* the reaction Ni(CH3C(O)CHC(CH2)O)* → Ni* + CH3C(O)CHC(CH2)O* on Al-terminated Ni2Al3(10-11): rev-vdW-DF2 (remark: the saddle is mainly another motion than the bond's breaking) Ni-O bond length in the transition state (breaking bond) 2.12 Å, rigid-slab imaginary frequency at the first-order saddle point, given as a positive number 134 1/cm, Bader charge on the adsorbate in the transition state (net) -3.33 e, E_ZPE(TS) − E_ZPE(IS) -0.02 eV